Sr4AlGaTa2O12 (space group P4/m, #83) | SevenNet-l3i5 (machine-learned potential) | highest zone-centre vibration of the computed cell: 856.1 cm⁻¹ | energy of mixing from Sr2GaTaO6 and Sr2AlTaO6 in the P4/mcc structure: 0.373 meV/atom
AlGaSb2 (space group P-4m2, #115) | revPBE | highest zone-centre vibration of the computed cell: 313.8 cm⁻¹ | energy of mixing from GaSb and AlSb in the F-43m structure: 3.211 meV/atom
Cs2InAlBrCl5 (space group I4mm, #107) | SevenNet-0+D3(BJ) (machine-learned potential) | highest zone-centre vibration of the computed cell: 344.3 cm⁻¹ | energy of mixing from Cs2InAlBr6 and Cs2InAlCl6 in the Fm-3m structure: 0.336 meV/atom
ferroelectric LiNbO3 (space group R3c) | SevenNet-0+D3(BJ) (machine-learned potential) | highest zone-centre vibration of the computed cell: 847.4 cm⁻¹
Al3GaSb4 (space group P-43m, #215) | PET-MAD-S 1.6 (machine-learned potential) | highest zone-centre vibration of the computed cell: 323.1 cm⁻¹ | energy of mixing from GaSb and AlSb in the F-43m structure: 4.137 meV/atom
HfZr2S6, sheet | PBE | highest zone-centre vibration of the computed cell: 327.1 cm⁻¹
BaSrH3NSe6 (space group P-62c, #190) | PBE | highest zone-centre vibration of the computed cell: 2259 cm⁻¹
AlIn3N4 (space group Pm-3m, #221) | PBEsol | highest zone-centre vibration of the computed cell: 543.4 cm⁻¹